DFT results

TaTi2 intermetallic (Fd-3m); MS-B86bl; volume 17.4 Å³/atom
B7N3P3As (Imm2); DFT (r2SCAN); volume 9.3 Å³/atom
Ba2Ca2AsBiS (I4mm); MACE-MPA-0+D3(BJ) (machine-learned potential); volume 33.4 Å³/atom
Cr4NiGaC2 (P-6m2), +0.75% uniaxial strain along [11-20]; PET-OMat-S (machine-learned potential); volume 10.7 Å³/atom